{"formula": "single Bi atom on unsupported 1H-phase WS2 monolayer with one substitutional O at an upper-face S site", "xc": "rev-vdW-DF2 on r²SCAN+rVV10 geometries", "remark": "not checked against measurements; assumes that the spin changes freely", "penetration barrier from above, relative to the landing site [eV]": 8.48, "crossing barrier from the lower face to the upper face, with the landed adatom as initial state [eV]": 8.36}
{"formula": "C-type yttria", "case": "Al_Y, 6-coordinate Y site, mean Y–O bond length 2.28 Å, spin-only moments 0 μB (charge 0) and 1 μB (charge -1)", "xc": "HISS", "remark": "such barriers missed their lab check, and real ones can be far lower", "Eb,n (classical, CC diagram, q = 0 before capture) [eV]": 0.15}
{"formula": "amorphous In-Ga oxide (In:Ga = 1:2)", "case": "Ga atom (bonded to 4 O; to 5 O without the defect; 3.63 Å from the defect) at interstitial H (charge +1; as a hydroxyl; nearest metals Ga at 2.2 Å, Ga at 2.4 Å, Ga at 2.5 Å, In at 2.9 Å and Ga at 3.3 Å)", "xc": "r²SCAN", "remark": "such values missed their lab check; a learned potential made the glass", "NQCC C_Q for Ga-71 [MHz]": 24.9, "ηQ": 0.34}
{"formula": "wurtzite AlN", "sg": "P63mc", "case": "Ta on Al's site, charge 0, spin 1, about C3v symmetry, nucleus: N with 3 Al at 1.86 to 1.89 Å and 1 Ta at 2.04 Å, 2.04 Å from the atom with the most spin, mean of 3 alike", "xc": "r²SCAN on HSE06 geometries", "remark": "in a test radical the isotropic part was over 25% off the all-electron value", "isotropic ¹⁴N hfcc [MHz]": 0.55, "axial part b of the ¹⁴N hyperfine interaction (A∥ = a_iso + 2b) [MHz]": 1.25}
{"formula": "gaseous InCl2(NSi2H6)", "case": "name: dichloro(disilylamido)indium", "xc": "binary-encounter-Bethe (BEB) theory on G0W0 levels//ωB97X-D3(BJ)", "remark": "not checked against measurements", "Maxwellian electron-impact ionization rate coefficient at Te = 2 eV [m³/s]": 4e-16, "Maxwellian electron-impact ionization rate coefficient at Te = 3 eV [m³/s]": 3.9e-15, "Maxwellian electron-impact ionization rate coefficient at Te = 5 eV [m³/s]": 2.8e-14, "Maxwellian electron-impact ionization rate coefficient at Te = 10 eV [m³/s]": 1.5e-13}
{"formula": "zinc-blende SiGe", "sg": "F-43m", "case": "Sb on Si's site next to a vacancy of Si, an ordered alloy, net spin 0 μB at charge +1 and 1 μB at charge 0", "xc": "DD-r²SCAN", "remark": "the same atoms are lower as another defect; the spin is unsure; such values missed their lab check", "vertical optical emission energy, conduction band to defect, charge +1 before capture [eV]": 0.78, "vertical absorption energy for exciting an electron from the defect at charge 0 to the conduction band [eV]": 0.97, "vertical luminescence energy for valence-band hole capture, initial defect charge 0 [eV]": 0.13, "E_opt (vertical), hole photoionization to the valence band from charge +1 [eV]": 0.32}
{"formula": "amorphous Ga-Zn-O with Ga:Zn = 1:5", "case": "O atom (bonded to 1 Ga and 3 Zn at 1.85 to 2.09 Å), quenched sample no. 5, free of defects", "xc": "r²SCAN with semicore states", "remark": "such values missed their lab check; a learned potential made the glass; the sign means little, as η is near 1", "¹⁷O C_Q [MHz]": 2.79}
{"formula": "Ru(0001), with a quarter layer of O in hcp hollows (2×2)", "case": "band of the bend of CH bonded to two C and Ru (mixed with the C-C stretch of CH bonded to two C and Ru; the 4th highest in wavenumber of 7 such; 6 modes per cell) at the reacting site after the step RuCp2 → Ru(C5H5)* + C5H5*, 1.0 nm² cell", "xc": "r²SCAN+rVV10", "remark": "the product may have lower forms", "relative weight of the specified vibration in the band [%]": 70}
{"formula": "W substituting for Al at the Σ3 (111)[1-10] symmetric tilt grain boundary in CsCl-type RuAl", "case": "1.62 solute atoms/nm²", "xc": "r²SCAN", "remark": "the solute's site lies off the boundary plane", "shortest W-Ru contact [Å]": 2.51, "shortest W-Al contact [Å]": 3.01, "QTAIM (Bader) atomic charge of the W solute [e]": 0.86, "dilation normal to the GB plane relative to the clean GB [Å]": 0.05}
{"formula": "Si(100)-(2×1), with one OH and one H on each dimer, and every OH on the same side of the row", "case": "N atom (in a molecule with no bond to the surface; bonded to 3 C; accepting an H bond from O) of intact adsorbed NEt3, coverage 0.85 per nm²", "xc": "r²SCAN ΔSCF on r²SCAN+rVV10 geometries", "remark": "the surface is metastable, as it has a lower form", "N 1s core-level binding energy (CLBE, from the surface's pre-adsorption vacuum level, aligned to one measured peak) [eV]": 404.11}
{"formula": "(11-20)-plane 180° domain wall of wz-AgI", "case": "armchair inversion domain wall, biaxial strain of -3% normal to the polar axis", "xc": "r²SCAN+rVV10", "remark": "not checked against measurements; the cell's two walls may interact; the functionals may have ended in unlike forms of the wall; a lower form on the path isn't counted", "DW energy [mJ/m²]": -2.2}
{"formula": "bromellite (beryllium oxide)", "case": "B_Be, total spin moment of 0 μB in the -3 charge state and 1 μB in the -4 charge state, with a metastable structure in the -3 charge state", "xc": "r²SCAN", "remark": "the same atoms are lower as another defect; an unsure charge correction; such values missed their lab check", "relaxation energy in charge state -3, from the equilibrium geometry of charge state -4 [eV]": 1.54, "HR factor, q = -3, starting at the q = -4 geometry": 22, "effective harmonic phonon energy of the q = -3 potential energy curve in the -3/-4 configuration coordinate diagram [meV]": 60, "relaxation energy in charge state -4, from the equilibrium geometry of charge state -3 [eV]": 1.79, "HR factor, q = -4, starting at the q = -3 geometry": 25, "effective harmonic phonon energy of the q = -4 potential energy curve in the -3/-4 configuration coordinate diagram [meV]": 65}
{"formula": "molybdenum thermal ALD on Mo(110), metal precursor Mo(C6H6)2, co-reactant 1,3-C6H8 (1,3-cyclohexadiene)", "case": "doses: 10 Pa for 2 s then 100 Pa for 10 s, with 5 s purges, chd: 1,3-cyclohexadiene", "xc": "a mean-field microkinetic model on rev-vdW-DF2 (worse than guessing on published processes)", "remark": "this model missed its lab check; the model has no sink for the precursor's carbon, so any that stays limits growth; no growth of Mo, with solid MoC favoured; that may be false, as this functional puts deposition too far uphill", "net Mo growth per cycle at 200 °C [atoms/nm²]": 0.00}
{"formula": "sapphire (aluminum oxide)", "case": "F_O–F_O pair, charge +1, spin 1/2, about C2 symmetry, nucleus: O with 4 Al at 1.80 to 1.99 Å, 1.8 Å from the atom with the most spin, mean of 2 alike, the lower in isotropic coupling's size of 2 such", "xc": "HSE", "remark": "this charge is never the stable one", "smallest-magnitude principal value of the ¹⁷O hyperfine tensor [MHz]": -8.15, "intermediate-magnitude principal value of the ¹⁷O hyperfine tensor [MHz]": -8.18, "¹⁷O principal hyperfine coupling constant (largest in magnitude) [MHz]": -10.9, "core-polarization contribution to the ¹⁷O isotropic hyperfine coupling constant [MHz]": 0.31}
{"formula": "IrSi", "sg": "Pnma", "case": "dissolved La, rich limits set by the pure elements or spontaneous vacancies, ignoring other compounds", "xc": "r²SCAN", "remark": "this method missed its lab check; may not be converged with the cell's size; this route is in doubt", "Ir-rich equilibrium activation enthalpy of diffusion via V_Si, with its most stable site as the zero of energy [eV]": 1.67, "activation energy for Si-vacancy-mediated diffusion at equilibrium under Si-rich conditions, referenced to the most stable site [eV]": 4.85}
{"formula": "bare (101) surface of anatase TiO2", "case": "O atom (bonded to 2 H, and to Ti of the surface; donating 2 H bonds to O) of intact adsorbed H2O, 0.86 nm⁻² coverage", "xc": "r²SCAN+rVV10", "O-H bond distance [Å]": 0.97, "bond length between adsorbate O and surface Ti [Å]": 2.25, "closest H···O contact among donated hydrogen bonds [Å]": 2.28, "vertical offset Δz from the highest non-H atom of the pre-adsorption surface [Å]": 1.2}
{"formula": "the reaction Ta(CH3OH)(CH3O)2(NH2)* → Ta(CH3O)2(NH2)* + CH3OH* on N-terminated ε-TaN(10-11)", "xc": "r²SCAN+rVV10//rev-vdW-DF2", "remark": "this method puts whole depositions too far uphill", "reaction energy at infinite separation of the adsorbed species [eV]": -0.65}
{"formula": "single N adatom on 1L-WS2", "xc": "r²SCAN+rVV10", "remark": "not checked against measurements; one such structure, met by chance", "adsorption energy relative to the gas-phase atom after incorporation into or restructuring of the surface [eV]": -2.681}
{"formula": "XeF2 adsorbed on GaN(0001) with OH on 3/4 of the top Ga atoms and H2O on the remaining 1/4", "case": "adsorbed as the whole molecule, 0.95 per square nanometre", "xc": "RPBE-D3//r²SCAN+rVV10", "remark": "not checked against measurements; the slab has an unscreened polarization field; the surface is metastable, as it has a lower form; at best metastable, as a reacted form is lower in r2SCAN+rVV10", "E_slab+ads − E_slab − E_ads,free [eV]": -0.30}
{"formula": "pyridine adsorbed on bare zinc-blende ZnS(110)", "case": "coverage 0.82 per nm², intact", "xc": "r²SCAN+rVV10", "net Bader charge of the adsorbate [e]": 0.10, "adsorption-induced change in vacuum level, ΔE_vac [eV]": -1.15}
{"formula": "amorphous indium gallium zinc oxide with an atomic ratio of In:Ga:Zn = 2:1:1", "case": "O atom (bonded to 3 In and 1 Ga; 2.59 Å from the defect) at an O vacancy holding one H (charge -1; as H on metal; the missing O was bonded to 1 In, 2 Ga and 1 Zn; nearest metals Ga at 1.6 Å, Ga at 1.6 Å, Zn at 2.1 Å, In at 2.1 Å and In at 3.7 Å)", "xc": "HSE06 on r²SCAN geometries", "remark": "such values missed their lab check; a learned potential made the glass; it may ionize in a larger cell; metals trap two of the electrons, and in HSE06 such forms are almost never as stable as charge +1", "¹⁷O C_Q [MHz]": -3.02}
{"formula": "amorphous Ga-Zn-O with Ga:Zn = 5:1", "case": "O atom (of those within 4 Å) whose 1s level changes most at an O vacancy holding one H (charge -1; with two electrons trapped on metals)", "xc": "LAK ΔSCF on r²SCAN geometries", "remark": "not checked against measurements; a learned potential made the glass; without the cell's charged background, about 0.2 eV higher per unit of positive charge; some sites include a lasting rearrangement of the glass", "O 1s ⟨ΔEb⟩ over 27 sites (zero at the mean O binding energy of the film without defects) [eV]": -0.47, "O 1s core-level binding energy shift relative to the O average in the defect-free film (minimum over 27 sites) [eV]": -1.59, "maximum ΔEB(O 1s) over 27 sites, referenced to the mean for O in the defect-free film [eV]": 0.45, "mean O 1s binding energy of the 4 sites bound to 2 Ga minus that of all O atoms in the defect-free film [eV]": -1.15, "average O 1s BE shift for the 4 sites with 2 Ga and 1 Zn nearest neighbors (vs. the O mean in the defect-free film) [eV]": -0.69, "mean O 1s binding energy of the 15 sites bound to 3 Ga minus that of all O atoms in the defect-free film [eV]": -0.31}
{"formula": "Y diffusion along the coincidence interface of Rh(111) with O-terminated α-quartz SiO2(0001)", "case": "matched at 13:4 surface cells, rotated by 13.9°, SiO2 strained by -1.5% and -1.5%", "xc": "RPBE", "remark": "the same calculation in r2SCAN missed its lab check; an idealized interface; metastable, as the host can rebuild around the defect; the defect probably lies lower away from the interface", "E_seg relative to the most stable bulk Rh site (negative = bound) [eV]": -4.92}
{"formula": "amorphous In-Zn-O with In:Zn = 1:3", "case": "In atom (with a share of the trapped electrons; neighbours O at 2.12, 2.17, 2.27 and 2.31 Å; nearest metal Zn at 2.85 Å; 1.68 Å from the defect) at an O vacancy (charge 0; the missing O was bonded to 1 In and 3 Zn; nearest metals In at 1.7 Å, Zn at 1.8 Å, Zn at 2.1 Å, Zn at 2.5 Å and In at 3.3 Å)", "xc": "r²SCAN", "remark": "a learned potential made the glass; it may ionize in a larger cell", "sphere-projected s population difference for the same atom (defective minus defect-free)": 0.13}
{"formula": "Si2CN4 (silicon carbodiimide nitride)", "sg": "No. 41", "case": "Ag_C", "xc": "DD-RSH-CAM", "remark": "less sure for a partly filled d or f shell", "E(+1/0) - E_VBM [eV]": 2.60, "E_CBM - E(+1/0) [eV]": 4.85, "E(0/-1) - E_VBM [eV]": 3.20, "E_CBM - E(0/-1) [eV]": 4.26, "E(-1/-2) - E_VBM [eV]": 3.90, "E_CBM - E(-1/-2) [eV]": 3.56}
{"formula": "Ni2Si (dinickel silicide)", "sg": "No. 62", "case": "Ag dissolved, element-rich limits at μi = μi(pure element) or where a vacancy formation energy reaches zero, other compounds neglected", "xc": "r²SCAN", "remark": "not checked against measurements; the whole cell distorts, so it may depend on the cell's size; this route is in doubt", "Q_int (equilibrium, Ni-rich, from the most stable site) [eV]": 5.32, "Q_int (equilibrium, Si-rich, from the most stable site) [eV]": 5.02}
{"formula": "the reaction N2O* → NO* + N* on Ir(111) precovered with 7.8 CO per nm²", "case": "1.03 nm² cell", "xc": "harmonic transition-state theory on rev-vdW-DF2", "remark": "this method missed its lab check on clean surfaces' barriers; the barrier may be too high, as the path starts above the reactants' lowest state; the layer rearranges into a higher form than its reference, and a lower one may exist", "log10 of the reverse rate coefficient in s⁻¹ per surface site at 300 °C, for unit coverages of the reacting species": 0.1, "base-10 logarithm of the reaction probability per incident gas molecule at 300 °C, if not blocked by the layer": -6.9}
{"formula": "a free-standing (001) film of 6 cation layers cut from monoclinic (P21/c) Hf0.5Zr0.5O2", "case": "Hf and Zr in alternate planes, 2×1 cell, bare, doped with 1 Ti for Hf per 53 Å² cell, dopants in the middle layers", "xc": "PBEsol on r²SCAN+rVV10 geometries", "remark": "not checked against measurements", "E_sol (from rutile TiO2, releasing m-HfO2) [eV per Ti]": 0.232}
{"formula": "Ru2Al3", "sg": "No. 139", "case": "isolated [100] wire in vacuum, 0.92 nm in diameter,, 15 atoms per unit cell, composition Al9Ru6, T = 300 K, transport along the wire axis", "xc": "PBEsol + non-self-consistent spin-orbit coupling on rescaled r²SCAN geometries", "remark": "not checked against measurements", "ballistic conductance G with a rigid -0.2 eV shift of the Fermi level [G₀]": 7.65, "ballistic conductance G with a rigid -0.1 eV shift of the Fermi level [G₀]": 6.45, "ballistic conductance G with a rigid +0.1 eV shift of the Fermi level [G₀]": 6.82, "ballistic conductance G with a rigid +0.2 eV shift of the Fermi level [G₀]": 6.14}
{"formula": "reaction Al(CH3CH(CH2)CH3)I2* → Al(CH3CH(CH2)CH3)I* + I* on Al/Cu-terminated θ-CuAl2(101)", "xc": "r²SCAN+rVV10//rev-vdW-DF2", "remark": "this method puts whole depositions too far uphill", "reaction energy at infinite separation of the adsorbed species [eV]": -0.09}
{"formula": "Al,V co-doped antipolar orthorhombic Pbca HfO2 with 9.38% Al and 9.38% V on the cation sites", "case": "no applied stress, one SQS realization with cell contents Hf26Al3V3O64", "xc": "GGA-PBEsol", "remark": "not checked against measurements", "shortest pseudocubic lattice parameter [Å]": 4.942, "bpc (apc ≤ bpc ≤ cpc) [Å]": 5.024, "longest edge of the pseudocubic cell [Å]": 5.175}
{"formula": "the reaction CO* → C* + O* on Ru/Si-terminated CsCl-type RuSi(110) precovered with 14.4 Si per nm²", "case": "0.97 nm² cell", "xc": "rev-vdW-DF2", "remark": "not checked against measurements; an adsorbed state may be short-lived; the surface itself rearranges", "reaction energy at infinite separation of the adsorbed species [eV]": -2.07}